r²SCAN on HSE06 geometries run on AlN (aluminium nitride), Hf(Al)-Y(Al) associate, charge 0, spin 1/2, about C1 symmetry, nucleus: Al with 4 N at 1.86 to 1.90 Å, 3.14 Å from the atom with the most spin (remark: the isotropic part lacks core polarization) finished: ²⁷Al isotropic hyperfine coupling constant = 15.4 MHz, b(²⁷Al) = (A_∥ − A_iso)/2 = 0.85 MHz
DFT-HSE06 run on alpha-aluminium oxide [R-3c, No. 167], Ga(Al)-La(Al) associate, charge +1, spin 1/2, about C1 symmetry, nucleus: Al with 6 O at 1.85 to 1.98 Å, 1.87 Å from the atom with the most spin (remark: the isotropic part lacks core polarization) finished: ²⁷Al isotropic hyperfine coupling constant = -13.8 MHz, b(²⁷Al) = (A_∥ − A_iso)/2 = 0.80 MHz